DFT results

| Crystal | Symmetry | Method | Remark | net magnetization [Bohr magnetons per atom] | lab value |
|---|---|---|---|---|---|
| CdCeCsSe3 | Cmcm | optB86b-vdW | - | 0.2 | - |
| cobalt phosphorus trisulfide | C2/m | revTPSS | it relaxed far from the starting structure; in its own antiferromagnetic order | 0.0 | - |
| Eu3Fe5O12 garnet | - | r2SCAN+rVV10 | - | 0.7 | saturation moment per atom 0.139 μB (garnet) |
| rock-salt CrN | Fm-3m | revTPSS | in its own antiferromagnetic order | 0.0 | - |
| inverse spinel cobalt ferrite | Imma | B3LYP | - | 0.4 | CoFe2O4 (spinel, Fd-3m): saturation moment per atom 0.529 μB (0 K) |
| Gd(NO3)(OH)2 | P21 | r2SCAN0 | in its own antiferromagnetic order | 0.0 | - |
| rhodochrosite (manganese(II) carbonate) | R-3c | MS2 | in its own antiferromagnetic order | 0.0 | - |
| Rh2Si | Pnma | optB86b-vdW | - | 0.0 | - |
| Cu12Sb4S13 tetrahedrite | - | r2SCAN-L | - | 0.0 | - |
| MnPd | Pm-3m | RPBE | in its own antiferromagnetic order | 0.0 | - |
| GdB6 | Pm-3m | rVV10 | in its own antiferromagnetic order | 0.0 | - |
| neodymium orthoferrite | Pnma | rev-vdW-DF2 | in its own antiferromagnetic order; 4f moments left out | 0.0 | - |
| A15 Cr3Ga | Pm-3n | vdW-DF3-opt2 | - | 0.0 | - |
| thiospinel Rh2CuS4 | - | r2SCAN+D4 | - | 0.0 | - |
| alpha-AlCe3 | - | r2SCAN+D3 | in its own antiferromagnetic order | 0.0 | - |
| GdN | Fm-3m | PBE+D3 | - | 3.5 | saturation moment per atom 3.3 μB (0 K) |